r2SCAN predicts that Sr$_{2}$Zn$_{3}$Al (Fmmm, orthorhombic) has a real part of the dielectric constant at a wavelength of 633 nm of -11 and an absorptive part ε$_{2}$ of the complex permittivity for 633 nm light of 4.9.
r2SCAN gives La3Ir2Zn4 (C2/m) a real part of the dielectric constant at a wavelength of 633 nm of -3.6 and an absorptive part ε$_{2}$ of the complex permittivity for 633 nm light of 14.
r2SCAN gives BaAgAu$_{2}$Zn (I$\bar{4}$m2, tetragonal) a real part of the dielectric constant at a wavelength of 633 nm of -10 and an absorptive part ε$_{2}$ of the complex permittivity for 633 nm light of 13.
r2SCAN predicts that LaMg$_{4}$Cu (P$\bar{6}$2m, hexagonal) has a real part of the dielectric constant at a wavelength of 633 nm of -12 and an absorptive part ε$_{2}$ of the complex permittivity for 633 nm light of 17.